First-principles data

According to DFT (PBEsol), Na2O (space group P42/mnm) (remark: doubtful) has a lowest optical-branch frequency at the BZ center (negative for an imaginary mode) of 73.42 cm^-1.
At the PBEsol0+SOC level, Ba4SbI4Cl (space group Immm) shows a calculated bandgap of 2.35 eV.
At the Hartree-Fock level, CsNaLiTaS4 (space group I-4) shows an incompressibility of 20 GPa.
At the DFT (LDA) level, Ga3Al2P4N (space group R3m) (remark: doubtful: it includes the strain energy of another functional's geometry) shows a formation energy from the elements of -0.42 eV/atom.
At the PET-OMAD-S (machine-learned potential) level, ordered Sr0.5Ca1.5AuSb (space group P-4m2) shows a shear sound speed (polycrystalline) of 1.936 km/s and a Debye temperature (elastic) of 216.1 K.
Measurements on WSe2 (P63/mmc) find a band gap of 1.2 eV (indirect). At the r2SCAN+rVV10 level, 3R-WSe2 shows a calculated bandgap of 1.15 eV.
According to MS-B86bl, Ag5Al (space group P4/mmm) (at p = 6 GPa) has a volume of 16.0 A^3/atom.
According to DFT (PBEsol), Ba2P (space group I4/mmm) has an incompressibility of 31 GPa.
According to DFT (r2SCAN), MgGeP2 (space group I-42d) (+0.8% uniaxial strain along [001]) has a ΔE vs. the undeformed cell of 0.200 meV/atom and a uniaxial stress (tension positive) of 0.368 GPa.
According to SevenNet-l3i5 (machine-learned potential), NbVW2 (space group P4/mmm) has a formation energy from the elements of -0.13 eV/atom.
According to DFT (LDA), BAl3P3As (space group Pm) has an incompressibility of 94 GPa.
At the DFT (LDA) level, ordered Cd0.5Hg0.25Zn0.25Se (space group Cm) ((001) biaxial strain, ε_∥ = +1.6%, ε_⊥ = 0) shows a ΔE vs. the undeformed cell of 5.153 meV/atom and an average in-plane stress (σ_xx + σ_yy)/2 (tensile > 0) of 1.906 GPa.
At the DFT (PBEsol) level, SrPtGa2 (space group R-3m) shows an incompressibility of 69 GPa.
According to AM05, Ti2TaMo3 (space group Cmmm) has a density of states N(E) averaged over approximately E_F ± 0.2 eV of 1.454 states/eV per atom.
At the DFT (r2SCAN) level, CoNiCu8 (space group P2/m) shows a formation energy from the elements of 0.04 eV/atom.
According to DFT (LDA), Ca2PBr (space group R-3m) has a Debye temperature (elastic) of 327.8 K.
According to PET-OMAD-S (machine-learned potential), RbMgInCl6 (space group P312) (remark: without LO-TO splitting) has a highest-frequency Γ mode without LO–TO splitting of 299 cm^-1.
At the r2SCAN+rVV10 level, WV3S6Te2 (space group P3m1) shows a density of states N(E) averaged over approximately E_F ± 0.4 eV of 0.278 states/eV per atom, a spin polarization near E_F of -22.45 % and a largest atomic spin magnetic moment of 1.051 μB.
At the WC level, Ag8Al (space group I4/mmm) shows a density of states N(E) averaged over approximately E_F ± 0.2 eV of 0.283 states/eV per atom.
According to DD-r2SCANH, ordered BaS0.5Te0.5 (space group R3m) has a calculated bandgap of 3.86 eV.
At the DFT (r2SCAN) level, TeSeO6 (space group R-3) shows a volume of 10.4 A^3/atom.
At the DFT (PBEsol) level, PdAuAgCu (space group I-4m2) shows a lowest optical-branch frequency at the BZ center (negative for an imaginary mode) of 116.3 cm^-1.
According to revTPSS, D019 YMg3 has a density of states N(E) averaged over approximately E_F ± 0.2 eV of 0.833 states/eV per atom.
According to rev-vdW-DF2, MoSeTe (space group P-3m1) (remark: without LO-TO splitting) has a highest-frequency Γ mode without LO–TO splitting of 281 cm^-1.
At the DFT (PBEsol) level, LaAuIn5 (space group P4/mmm) shows a volume of 24.8 A^3/atom.
At the DFT (r2SCAN) level, Ti2CuPb (space group P4/mmm) shows a density of 8.912 g/cc, an average nearest-neighbor distance of 2.852 angstrom, a length of lattice vector a of 4.033 angstrom, a cell parameter along the c axis of 4.198 angstrom and an average distance from the Pb site to its 12 nearest neighbors of 2.891 angstrom.
According to SevenNet-0 (machine-learned potential), W3Si2Ge4 (space group C2) has a formation energy from the elements of -0.12 eV/atom.
At the hybrid DFT (HSE06) level, K4Na2AsBi (space group P-6m2) shows a formation energy from the elements of -0.43 eV/atom.
At the r2SCAN+D4+SOC level, Au4Li (space group I4/mmm) shows a formation energy from the elements of -0.20 eV/atom.
According to DFT (r2SCAN), W3TiC4 (space group Cmm2) has a volume of 10.4 A^3/atom.
According to DFT (r2SCAN), HfMoGe (space group Pnma) (uniaxial strain ε = +1.5% along [010]) has a length of lattice vector a of 6.933 angstrom, a unit-cell parameter b of 3.584 angstrom, a cell parameter along the c axis of 8.285 angstrom, a density of 11.20 g/cc, an average nearest-neighbor distance of 2.632 angstrom and a minimum distance from Hf to its nearest neighbors of 2.758 angstrom.
According to hybrid DFT (HSE06), Pd2AuAl3 (space group P4/mmm) has a volume of 14.8 A^3/atom.